Formula & Theory & Remark & Total magnetic moment per atom [μ_B/atom] \\
\hline
spinel zinc chromite & r2SCANh & in its own antiferromagnetic order & 0.00 \\
alpha-dimanganese silicate & rVV10 & in its own antiferromagnetic order & 0.00 \\